1. MoFe2InN (P4/mmm, tetragonal): hybrid DFT (HSE06) (remark: doubtful) maximum atom-resolved spin moment 2.707 μ_B
2. VH4O2Cl2 (C2/m, monoclinic): RS-DDH (remark: not the ground state) maximum atom-resolved spin moment 2.675 μ_B
3. CdIrF6 (R-3): PBEsol+SOC maximum atom-resolved spin moment 0.204 μ_B, maximum absolute local orbital moment 0.462 μ_B
4. CsNaMoCl6 (P312), +2.4% biaxial strain in the (0001) plane: DFT (r2SCAN) maximum atom-resolved spin moment 1.522 μ_B, strain energy 2.242 meV atom⁻¹, average in-plane stress (tensile positive) 0.425 GPa
5. CoPtF6 (R-3, rhombohedral), ε_biax = +1.6% in the (10-10) plane, all other strains zero: DFT (r2SCAN) maximum atom-resolved spin moment 2.691 μ_B, strain energy 2.262 meV atom⁻¹, average in-plane stress (tensile positive) 1.786 GPa
6. RuAlCl6 (R-3m, rhombohedral), +2% strain along the [0001] axis, no transverse cell relaxation: DFT-LDA (remark: not the ground state) maximum atom-resolved spin moment 0.727 μ_B
7. Mn2RuC6As6 (P-31m, trigonal): DFT (PBEsol) (remark: doubtful: two programs disagree under PBEsol) maximum atom-resolved spin moment 3.951 μ_B
8. NaTlFe2Se4 (C2, monoclinic): PBE0 maximum atom-resolved spin moment 3.459 μ_B